DFT results

According to r2SCAN+rVV10, a full inhibitor layer of butanethiol (bound by BuSH → C4H9S* + ½ H2) on Ru(0001) (clean surface) (grafting density 5.7 molecules/nm², 1.57 nm² simulation cell) has a mean length of the S-Ru bonds to the surface of 2.37 Å, a mean Bader charge of a molecule's largest adsorbed fragment of -0.35 e and a change in the cell's dipole moment from the uninhibited surface (positive if its positive end points outward) of 1.94 e Å.

At the r2SCAN+rVV10 level, the reaction [C4H9O3P]H* + RuCp2 → [C4H9O3P]Ru(C5H5)* + CpH (RuCp2 = bis(cyclopentadienyl)ruthenium) at a full inhibitor layer of butylphosphonic acid (bound by BuPO3H2 → PC4H10O3* + ½ H2; 5.6 per nm²) on clean TiN(100) (surface cell area 1.78 nm²) (remark: not checked against measurements; from a constrained structure, not a true saddle) shows a transition-state energy (relative to the separated reactants) of 8.65 eV.